Task: estimate the r2SCAN meta-GGA result for kagome FeGe.
Answer: energy of formation 0.01 eV/atom

Q: What does r2SCAN meta-GGA give for Na3Au2Sn (space group Fmm2)?
A: The density is 6.91 g/cm³, the energy above competing phases is 26 meV/atom, the cohesive energy is 2.56 eV/atom and the states at Fermi level is 0.24 per eV per atom.

Q: What does r2SCAN meta-GGA give for wurtzite-stannite ZnCu2SiSe4?
A: The energy of the cheapest swap of two unlike atoms is 0.18 eV.

Q: What does r2SCAN meta-GGA give for ZrCs2O3(100) (space group No. 63)?
A: The surface energy is 0.34 J/m2.

Q: What does r2SCAN meta-GGA give for MnFe3P2 (space group Pm)?
A: The density is 6.94 g/cm³, the energy above competing phases is 27 meV/atom, the cohesive energy is 4.40 eV/atom and the states at Fermi level is 0.46 per eV per atom.

Task: estimate the GGA-PBEsol result for AlPtTi(10-12) (space group No. 194).
Answer: surface energy 1.88 J/m2

Task: estimate the r2SCAN+rVV10 result for GeBr2F2 (space group No. 15).
Answer: net moment 0.00 μB/atom

Task: estimate the HSE06 hybrid DFT result for cadmium thiogallate (Ga2CdS4).
Answer: computed least direct gap 3.27 eV, computed band gap with spin-orbit coupling 3.24 eV, density 3.90 g/cm³ and energy above competing phases -30 meV/atom
As measured, it has a smallest direct gap of 3.44 eV (optical absorption), a band gap of 3.44 eV (single crystal, photoelectric measurements) and a density of 4.03 g/cm³ (defect chalcopyrite).

Task: estimate the r2SCAN+rVV10 result for Na2AsSe2S(110) (space group No. 12) (remark: the crystal distorts in a learned potential).
Answer: semilocal electron affinity 3.84 eV and semilocal ionisation energy 5.26 eV

Task: estimate the an optimally tuned hybrid with spin-orbit coupling result for Lu4(Te4O10)(SO4)4 (space group P-1).
Answer: computed band gap 6.31 eV

Task: estimate the r2SCAN meta-GGA result for Nb2Ba5O10(100) (space group No. 36).
Answer: surface energy 0.67 J/m2

Q: What does r2SCAN+rVV10 give for Ti2CuIn (space group P4/mmm)?
A: The shear modulus is 66 GPa and the Young's modulus is 166 GPa.